Simulation summary

When gaseous Si(OMe)3(StBu) (name: (tert-butanethiolato)trimethoxysilane) is calculated with ωB97M-V//ωB97X-D3(BJ), the change in the cation's energy on relaxing from the neutral's geometry is -0.53 eV.

We ran PBEsol on migration of the Mo_{Ta}–V_{Ta} pair in bcc tantalum metal (path: the lowest for long-range travel) (remark: this method missed its lab check) and found that its migration volume (positive if pressure raises the barrier) is 0.9 Å³, its slope of the migration barrier with tensile biaxial strain in the (110) plane (minimum over orientations) is -28 meV/%, its slope of the migration barrier with tensile biaxial strain in the (110) plane (maximum over orientations) is 6 meV/% and its slope of the migration barrier with tensile strain under uniaxial stress along [100] is -3 meV/%.

When the N_{i} defect in α-aluminum oxide (charge state -1) is calculated with r2SCAN (remark: such values missed their lab check, which had only other elements), the initial-state Al 2p binding-energy shift from the perfect crystal (one atom 1.8 Å from the defect's centre) is -0.74 eV, the initial-state Al 2p binding-energy shift from the perfect crystal (one atom 1.9 Å from the defect's centre, the lower in value of 2 sorts there) is -0.81 eV, the initial-state Al 2p binding-energy shift from the perfect crystal (one atom 1.9 Å from the defect's centre, the higher in value of 2 sorts there) is -0.53 eV, the initial-state Al 2p binding-energy shift from the perfect crystal (one atom 2.5 Å from the defect's centre) is -0.48 eV, the initial-state Al 2p binding-energy shift from the perfect crystal (one atom 2.9 Å from the defect's centre) is -0.33 eV and the initial-state Al 2p binding-energy shift from the perfect crystal (one atom 5.3 Å from the defect's centre) is -0.62 eV.

When aqueous [Co(S2O3)(H2O)5] (octahedral, quartet, ligand bound by 1 S; ligand, in any protonation state: thiosulfate) is calculated with B3LYP-D4/C-PCM with 12 explicit outer waters, the mean bond length from Co to the ligand's S is 2.461 Å, the mean bond length from Co to water is 2.151 Å, the number of hydrogen bonds donated to the outer waters is 8 and the number of hydrogen bonds accepted from the outer waters is 6.